[NiBr2(H2O)4] species in an aqueous medium, S = 1 state in an octahedral environment by B3LYP-D4/C-PCM with 12 explicit outer waters → mean bond length ⟨Ni–Br⟩ 2.632 Å, average nickel–water bond length 2.110 Å, number of H-bonds donated by the solute to the outer waters 8, number of solute–outer water hydrogen bonds with the solute as acceptor 8